Computed values

| Formula | Space group | Theory | Bulk elastic modulus [GPa] | lab value |
|---|---|---|---|---|
| Ba12Sm4Co5Al3O30 | P1 | DFT (r2SCAN) | 93 | - |
| orthorhombic Ca₃Bi₂O | Cmcm | r²SCAN+rVV10 | 46 | - |
| orthorhombic BaLu₂O₄ | Pnma | DFT (r2SCAN) | 135 | - |
| trigonal Ta₂N (ditantalum nitride) | P-3m1 | DFT (r2SCAN) | 292 | Ta2N (phase not stated): bulk modulus 360 GPa |
| AlB2-type titanium diboride | P6/mmm | DFT-PBEsol | 266 | bulk modulus 244 GPa |
| trigonal SrCd₂P₂ | P-3m1 | DFT (r2SCAN) | 59 | - |
| tetragonal La₁₆Pd₁₅ZnSb₃₂ | I-42m | r²SCAN+rVV10 | 71 | - |
| rhombohedral RbLi₆TaO₆ | R-3m | r²SCAN+rVV10 | 105 | - |
| rhombohedral CoCu | R-3m | DFT (r2SCAN) | 181 | - |
| hexagonal LaNdAl₆ | P-6m2 | DFT (r2SCAN) | 67 | - |
| trigonal Ta₃Cr₈Al | P3m1 | DFT (r2SCAN) | 244 | - |
| monoclinic ScTe₃ | P2₁/m | r²SCAN+rVV10 | 28 | - |
| tau-boride Ti₃Co₂₀B₆ | - | DFT-PBEsol | 270 | - |
| hexagonal Cu₂HfSn | P6₃/mmc | DFT (r2SCAN) | 133 | - |
| hexagonal Gd₃CdAlS₇ | P6₃ | DFT (r2SCAN) | 59 | - |
| orthorhombic RbPbPS₄ | P2₁2₁2₁ | DFT (r2SCAN) | 17 | - |